At the EAM (force field) level, the (010) surface plane of Ta3Mo (P21/m) (slab thickness = 9.2 Å) shows a surface energy of 2.07 J/m2.